| Crystal | Space group | Method | Remark | Magnetization M [μB per atom] |
|---|---|---|---|---|
| orthorhombic AlPdEr | Pnma | r²SCAN | 4f moments left out | 0.0 |
| orthorhombic WZr3N6 | Ibca | r²SCAN | - | 0.0 |